Computed values

According to DFT-r2SCAN, Pd2LaSb2 [P4/nmm, no. 129] has a La 5d electron count per atom (filled states) of 2.1, a normalized first moment of the occupied La 5d projected density of states about EF of -2.45 eV, a La 4f electron count per atom (filled states) of 0.2, a normalized first moment of the occupied La 4f projected density of states about EF of -1.70 eV, a Pd 4d electron count per atom (filled states) of 9.3 and a normalized first moment of the occupied Pd 4d projected density of states about EF of -3.52 eV.
According to DFT-r2SCAN, ScMg3Ag4 [P4/mmm] has a width of the hyperbolic frequency range of 0.00 eV and a ⟨ε2^inter⟩ (800–2500 nm) of 34.
According to DFT-r2SCAN, YPd2B2C (yttrium palladium borocarbide) [I4/mmm, no. 139] has an unscreened intraband plasma energy of 5.01 eV, a lowest unscreened intraband plasma energy over electric-field directions of 4.89 eV, a lowest volume plasmon energy Ep of 13.52 eV, a solar absorptivity of the opaque material of 48 %, a visible transmittance T_vis at a film thickness of 10 nm of 42 % and a width of the hyperbolic frequency range of 0.00 eV.
At the DFT-r2SCAN level, Cu2NaRb3F9 [P-3m1, no. 164] shows a shortest Cu–F distance of 1.92 Å, a shortest Na–F distance of 2.26 Å and a shortest Rb–F distance of 2.86 Å.
According to r2SCAN+rVV10, C14H11Br2N3O2 [P-1, no. 2] has a mean Bader atomic volume of carbon of 9.8 Å^3, a mean Bader atomic volume of hydrogen of 6.2 Å^3, a mean Bader atomic volume of oxygen of 14.7 Å^3, a mean Bader atomic volume of nitrogen of 17.6 Å^3 and a mean Bader atomic volume of bromine of 35.7 Å^3.
According to DFT-r2SCAN, Ga4ZnLa5 [P4/mmm, no. 123] has a Vzz(Zn) of 1.31 ×10²¹ V/m², an electric field gradient asymmetry η at the zinc nucleus of 0.00, an unsigned quadrupole coupling constant (QCC) of Zn of 3.86 MHz and a highest-frequency Zn NQR line of 1.16 MHz.
According to DFT-r2SCAN, AuLa3Ge3 [Imm2, no. 44] has an elastic constant C44 of 30.9 GPa, an elastic constant C55 of 31.9 GPa and an elastic constant C66 of 54.2 GPa.
According to DFT-r2SCAN, Na3PdO4 [P2/c] has a shortest Pd–O distance of 1.95 Å and a shortest Na–O distance of 2.26 Å.
At the r2SCAN+U level, MnBaRbO4 [Pnma, no. 62] shows an elastic constant C11 of 97.8 GPa, an elastic constant C12 of 35.9 GPa, an elastic constant C13 of 34.4 GPa, an elastic constant C22 of 90.7 GPa, an elastic constant C23 of 33.4 GPa and an elastic constant C33 of 91.6 GPa.
According to DFT-r2SCAN, AlPt6La2B [I4mm, no. 107] has a reflectance at 450 nm of 52 %, a reflectance at 550 nm of 54 %, a reflectance at 633 nm of 60 % and a reflectance at 650 nm of 62 %.
At the DFT-r2SCAN level, AlRhRuV [F-43m, no. 216] shows an interband imaginary permittivity ε″ at 0.5 eV of 46, an interband imaginary permittivity ε″ at 0.75 eV of 23, an interband imaginary permittivity ε″ at 1 eV of 25, an interband imaginary permittivity ε″ at 1.25 eV of 27, an interband imaginary permittivity ε″ at 1.5 eV of 29 and an interband imaginary permittivity ε″ at 2 eV of 33.
At the DFT-r2SCAN level, Pt2Rh6Fe [P42/mnm, no. 136] shows an unsigned on-site spin magnetic moment (Fe, w/ SOC) of 3.39 μB.